{"formula": "fcc Cu(111) under a thin melt-quenched SiOCH layer", "case": "layer of 62 atoms per nm², mean of 2 samples, 89 Å² surface cell", "xc": "r2SCAN", "remark": "a learned potential made the layer", "average Cu-H bonding distance, added atoms to substrate atoms [Å]": 1.71, "average Cu-O bonding distance, added atoms to substrate atoms [Å]": 2.23, "average Cu-Si bonding distance, added atoms to substrate atoms [Å]": 2.54}